Computed values

ωB97X-D3(BJ) gives gaseous BMe2(dmp) (name: (3-dimethylaminopropyl)dimethylborane) a distance from the B centre to the nearest ligand C atom of 1.626 Å, a largest B–C separation between centre and ligand of 1.642 Å, a B–N distance of 1.716 Å, a C-B-C bond angle (min.) of 111 °, a widest C–B–C angle of 116 ° and a smallest angle subtended at boron by its carbon and nitrogen neighbours of 98 °.